First-principles data

r2SCAN+U+rVV10 gives VN$_2$O$_7$ [P$\bar{1}$, No. 2] a mass per unit volume of 2.36 g/cm³ and a formation energy with respect to competing phases of 35 meV per atom. r2SCAN+U predicts that MnFe2O4 [Pm] has a mass per unit volume of 4.94 g/cm³ and a formation energy with respect to competing phases of 14 meV per atom. In the lab, MnFe2O4 (jacobsite, spinel, Fd-3m) shows a density of 4.99 g/cm³ (298 K, X-ray diffraction). r2SCAN+rVV10 gives In2AlTe3 [C2/m] a mass per unit volume of 5.15 g/cm³, a formation energy with respect to competing phases of 27 meV per atom and a cohesion energy of 3.18 eV/atom. DFT-r2SCAN gives Zr2CuSi [P21/m] a mass per unit volume of 6.36 g/cm³, a formation energy with respect to competing phases of 48 meV per atom, a cohesion energy of 5.59 eV/atom and a N(E$_F$) of 0.71 per eV per atom.